Computed values

a-Fe57P20W13Co10 by r2SCAN meta-GGA (remark: a learned potential made the glass) -> mass density 9.241 g cm⁻³, average CN 12.2, avg. bond length 2.581 Å, formation energy -0.0301 eV/atom
melt-quenched amorphous Ge47Te29Si15S9 by r2SCAN with HSE06's shift (remark: a learned potential made the glass; this method failed a lab check: Tauc gap, between like materials) -> theoretical Tauc bandgap Eg 0.538 eV